Computed values

With r²SCAN, we obtain for a W_Hf center (site 3 of 3) in Hf₃NbMo₂N₆ [R3] (sublattice concentration 1/12) a lattice constant a of 5.137 Å, a lattice constant c of 17.34 Å, a mean distance from the doped site to its 6 nearest neighbours of 2.211 Å and a change in volume per atom of -0.763 %.